Formula	Space group	Case	Theory	Surface energy per unit area [J/m2]
(101̄2) NiAs-type manganese antimonide surface	P6₃/mmc	-	r2SCAN	0.70
(1 0 0) orthorhombic K₃Hg₈In₃ surface	Immm	-	r2SCAN+rVV10	0.43
(303̄1) hexagonal LaRh₆Sb₄ surface	P6̄m2	-	r2SCAN	1.19
cubic ZnAl₂S₄ (zinc thioaluminate)	Fd3̄m	(3 1 1) slab	r2SCAN	0.69
Y2Ni4Ga3	Cmce	(010) surface, no spin	r2SCAN	1.55
(0 0 1) tetragonal YZrBi surface	I4/mmm	-	PBEsol	0.88
DyAgO2	R-3m	(01-12) surface	r2SCAN	0.80
(2 1 1) tetragonal NaGaTe₂ surface	I4/mcm	-	r2SCAN	0.24